First-principles data

r2SCAN predicts that InCd2Pd [P6_3/mmc] has an ε_2 at 3 eV excluding the intraband (Drude) term of 9.8 and an ε_2 at 5 eV excluding the intraband (Drude) term of 4.7.

r2SCAN gives AuAgLaSr [Amm2] an ε_2 at 0.5 eV excluding the intraband (Drude) term of 81, an ε_2 at 0.75 eV excluding the intraband (Drude) term of 53, an ε_2 at 1 eV excluding the intraband (Drude) term of 31, an ε_2 at 1.25 eV excluding the intraband (Drude) term of 20, an ε_2 at 1.5 eV excluding the intraband (Drude) term of 13 and an ε_2 at 2 eV excluding the intraband (Drude) term of 7.6.

r2SCAN predicts that Ag4MgCa2Ba [R-3m] has an ε_2 at 3 eV excluding the intraband (Drude) term of 1.9 and an ε_2 at 5 eV excluding the intraband (Drude) term of 3.1.

r2SCAN gives AuPdY2 [P4/mmm] an ε_2 at 0.5 eV excluding the intraband (Drude) term of 42, an ε_2 at 0.75 eV excluding the intraband (Drude) term of 19, an ε_2 at 1 eV excluding the intraband (Drude) term of 14, an ε_2 at 1.25 eV excluding the intraband (Drude) term of 12, an ε_2 at 1.5 eV excluding the intraband (Drude) term of 7.1 and an ε_2 at 2 eV excluding the intraband (Drude) term of 4.0.

r2SCAN predicts that PdCuSe2 [P-1] has an ε_2 at 3 eV excluding the intraband (Drude) term of 7.5 and an ε_2 at 5 eV excluding the intraband (Drude) term of 6.7.

r2SCAN predicts that V2NbTi2B6 [Cmmm] has an ε_2 at 3 eV excluding the intraband (Drude) term of 18 and an ε_2 at 5 eV excluding the intraband (Drude) term of 10.

r2SCAN gives GaIn4Mg3Ba2 [P-4m2] an ε_2 at 0.5 eV excluding the intraband (Drude) term of 59, an ε_2 at 0.75 eV excluding the intraband (Drude) term of 28, an ε_2 at 1 eV excluding the intraband (Drude) term of 24, an ε_2 at 1.25 eV excluding the intraband (Drude) term of 17, an ε_2 at 1.5 eV excluding the intraband (Drude) term of 17 and an ε_2 at 2 eV excluding the intraband (Drude) term of 19.

r2SCAN predicts that BaLa2MgRu [P4/mmm] has an ε_2 at 0.5 eV excluding the intraband (Drude) term of 54, an ε_2 at 0.75 eV excluding the intraband (Drude) term of 38, an ε_2 at 1 eV excluding the intraband (Drude) term of 31, an ε_2 at 1.25 eV excluding the intraband (Drude) term of 25, an ε_2 at 1.5 eV excluding the intraband (Drude) term of 21 and an ε_2 at 2 eV excluding the intraband (Drude) term of 15.